Task: estimate the HSE12 result for stannite HgCu2SiTe4(100) (9.1 Å thin film).
Answer: calculated electronic band gap 0.59 eV